Calculated properties

At the HSE06 level, Si₇C [P4̄m2] ((001) in-plane biaxial strain of -0.5%) (remark: doubtful) shows a computed smallest direct gap of 0.279 eV.

At the PET-MAD-S 1.6 (machine-learned potential) level, Ti₆InBi [P6̄m2] shows a volume of 18 Å³ per atom.

According to HSE06, SrPtCuZn [R3m] (+1.6% axial strain in the [11̄00] direction) has a volume of 22 Å³ per atom.

According to PBEsol, Li₂BaSrSb₂ [P3̄m1] (at the lattice parameters of Li₂BaCaSb₂) has a lowest optical phonon at the zone centre (negative if imaginary) of 68.53 cm⁻¹.

According to rVV10, titanium triselenide [P2₁/m] (+2.4% [010]/[100] shear strain) has a lowest optical phonon at the zone centre (negative if imaginary) of 39.59 cm⁻¹.

At the PBEsol level, LaWF₆ [Fm3̄m] (at the lattice parameters of ScWF₆) shows a density of states within about 0.2 eV of the Fermi level of 1.309 states/eV per atom.

At the r²SCAN level, InAl₃O₆ [Cm] shows a hole mass (harmonic mean over directions) of 2.996 m_e.

According to HSE06, Ga₃AlPAs₃ [P3m1] has a computed smallest direct gap of 1.630 eV.

According to LDA, ScPdAs [F4̄3m] (remark: without LO-TO splitting) has a highest zone-center phonon frequency of 243 cm⁻¹.

According to optPBE-vdW, Ti3CuAl2 [P4/mmm] (remark: without LO-TO splitting) has a highest zone-center phonon frequency of 309 cm⁻¹.

At the PBEsol level, BiAlO₃ [R3̄] shows a formation energy of -2.2 eV per atom.

According to PBEsol, MgIrCu₂ [P4/mmm] has a resistivity at 300 K of 9 μΩ cm.